[r2SCAN] Pb₃ZrNb₂O₉ in Cmmm, +0.8% biaxial strain in the (001) plane: longest distance from Zr to its first shell of neighbours = 2.115 Å, strain normal to the (001) plane = -0.505 %
[PBE+D3(BJ)] ZrI4 in P2/c, -2.4% uniaxial strain along [100]: longest distance from Zr to its first shell of neighbours = 3.030 Å, mean transverse strain = 0.748 %
[PBEsol] ZrNb₃ in Cmmm, +1.2% biaxial strain in the (001) plane: longest distance from Zr to its first shell of neighbours = 3.431 Å, strain normal to the (001) plane = -1.872 %
[PBE+D3(BJ)] zirconium(IV) chloride in P2/c, +2.4% uniaxial strain along [100]: longest distance from Zr to its first shell of neighbours = 2.675 Å, mean transverse strain = -0.659 %
[PBEsol] ZrTi₂VSi₄ in Pmm2, at 4 GPa: longest distance from Zr to its first shell of neighbours = 2.981 Å, change in volume = -2.857 %
[PBEsol] Hf₂ZrNbO₈ in Amm2: longest distance from Zr to its first shell of neighbours = 2.347 Å
[r2SCAN] HfZrTi₂Mo₂N₆ in Pm, +2% biaxial strain in the (001) plane: longest distance from Zr to its first shell of neighbours = 2.267 Å, strain normal to the (001) plane = -1.694 %
[PBE] HfZr₂TiO₈ in Amm2: longest distance from Zr to its first shell of neighbours = 2.076 Å
[LDA] ordered Zr₀.₅Ti₀.₅Ge in Amm2: longest distance from Zr to its first shell of neighbours = 3.206 Å
[PBE] polar orthorhombic zirconium dioxide, +1.5% uniaxial strain along [001]: longest distance from Zr to its first shell of neighbours = 2.311 Å, mean transverse strain = -0.339 %
[PBEsol] BaSrZr₂O₆ in Amm2, -1.2% uniaxial strain along [001]: longest distance from Zr to its first shell of neighbours = 2.104 Å, mean transverse strain = 0.324 %
[r2SCAN] Hf₂ZrWC₄ in C2/m, -1.5% biaxial strain in the (100) plane: longest distance from Zr to its first shell of neighbours = 2.290 Å, strain normal to the (100) plane = 0.911 %
[PBE] HfZr3N4 in Cmmm: longest distance from Zr to its first shell of neighbours = 2.327 Å
[PBEsol] ordered Hf₀.₂₅Zr₀.₇₅O₂ in Pm, -2.4% biaxial strain in the (001) plane: longest distance from Zr to its first shell of neighbours = 2.197 Å, strain normal to the (001) plane = 2.156 %
[PBEsol] ZrSi₂O₆ in C222, at 4 GPa: longest distance from Zr to its first shell of neighbours = 1.933 Å, change in volume = -3.920 %
[PBEsol] ordered Zr₀.₅Ti₀.₅O₂ in Pmma, -1.5% uniaxial strain along [010]: longest distance from Zr to its first shell of neighbours = 2.198 Å, mean transverse strain = 0.573 %